Simulation summary

According to rev-vdW-DF2, an ordered monolayer of the thiol C11H25NS (R-SH → RS* + ½ H2, R = 11-aminoundecyl) on bare Cu(111) substrate (packing density 4.55 molecules/nm², 1 per supercell) (remark: this kind of calculation missed its lab check; without the metal adatoms that real thiolates bind; such changes were mostly too negative) has a work-function modification Δϕ due to the coating of -1.47 eV.
According to optB88-vdW on rev-vdW-DF2 geometries, an ordered monolayer of C6H6O (R-OH → RO* + H*, R = phenyl, H* on a surface anion) on clean α-Al2O3(0001) surface (packing density 2.56 molecules/nm², 1 per supercell) (remark: this kind of calculation missed its lab check; such changes were mostly too negative) has a vacuum level shift ΔE_vac on coating, excluding band bending of -0.43 eV.